Calculated properties

- TiMn2Li3Se6 in C2/m, #12: r²SCAN ρλ along the worst axis 77.0 ×10⁻¹⁶ Ω m², charge-current spin polarization P_j 100 %
- CeNa2Cs3Br9 in P-3m1, #164: r2SCAN+rVV10 energy offset between the first and second valence bands 0.00 eV
- Bi3Y4Te in I4/mmm, #139: r2SCAN+rVV10 occupied Te 5s band center relative to the Fermi level -12.72 eV, Te 5p orbital occupancy per atom 4.6, occupied Te 5p band center relative to the Fermi level -4.41 eV
- CuAg2Br2Cl in Cmc2_1, #36: HSE calculated direct band gap 1.99 eV, calculated band gap in the presence of spin-orbit coupling 1.79 eV
- RhWTa4 in P4/mmm, #123: r²SCAN bare Drude plasma energy 5.36 eV, lowest unscreened intraband plasma energy over electric-field directions 4.29 eV, energy of the lowest plasmon mode 22.61 eV, quasi-static Q_LSPR (−ε_1/ε_2) at 633 nm 0.27, percentage of solar radiation absorbed by an opaque slab 36 %, daylight transmission at 10 nm thickness 19 %
- vanadium(III) bromide (VBr3) in P-1, #2: r2SCAN+U+rVV10 Pugh's ratio B/G 1.62, longitudinal sound velocity 2.79 km s⁻¹, transverse elastic wave velocity v_t 1.62 km s⁻¹, average speed of sound 1.80 km s⁻¹, Debye temperature 178 K, amorphous limit of the lattice thermal conductivity 0.37 W/mK
- Y4InGa12 in Im-3m: r²SCAN L* value 87, CIELAB a* 0.00, yellowness (b*) 3, chroma C* 3
- CeRbTeSe in R3m, #160: r2SCAN+rVV10 E_above_hull 11 meV/atom, cohesive energy E_c 4.43 eV/atom, calculated density 4.96 g/cm3, formation enthalpy with spin-orbit coupling -1.825 eV/atom